First-principles data

crystal; case; theory; remark; Fermi contact term for ¹¹⁵In [MHz]; ¹¹⁵In HFCC (smallest-magnitude principal component) [MHz]; ¹¹⁵In hyperfine interaction along the principal axis of second-strongest coupling [MHz]; strongest principal hyperfine coupling to the indium-115 nucleus [MHz]
a-InGaZnO₄; "In atom (neighbours O at 2.03, 2.10, 2.13, 2.24 and 2.25 Å; nearest metal Ga at 3.04 Å; 2.37 Å from the defect) at an O vacancy (charge +1; the missing O was bonded to 3 In and 1 Zn; nearest metals Zn at 1.8 Å, In at 2.2 Å, In at 2.4 Å, In at 2.5 Å and Zn at 3.0 Å)"; HSE06 on r2SCAN geometries; "not checked against measurements; a learned potential made the glass; this method's Ga and In couplings were 30 to 70% too small in two measured radicals; the isotropic part lacks core polarization; this form is never the stable one in HSE06"; 119; 111; 113; 132